When TaNbW$_2$C$_3$ (No. 160) is calculated with PET-OMat-S (machine-learned potential), the bulk modulus is 285 GPa.

When PtAuIn3 (P2/m) is calculated with MACE-MPA-0 (machine-learned potential), the bulk modulus is 74 GPa.

When full-Heusler TiFe$_2$Ge is calculated with DFT-r2SCAN, the bulk modulus is 235 GPa.

When Sc$_2$NaInSe$_4$ (No. 10) is calculated with PET-MAD-S 1.6 (machine-learned potential), the bulk modulus is 41 GPa.

When MoPd3 (P63/mmc) is calculated with EAM (force field), the bulk modulus is 152 GPa.

We ran MACE-MPA-0 (machine-learned potential) on ScNi2Al5 (Immm) and found that its bulk modulus is 99 GPa.

We ran DFT-r2SCAN on Mg$_2$Sb$_2$O$_7$ (No. 12) and found that its bulk modulus is 97 GPa.

When Hf$_4$GaS$_8$ (No. 216) is calculated with BLYP, the bulk modulus is 37 GPa.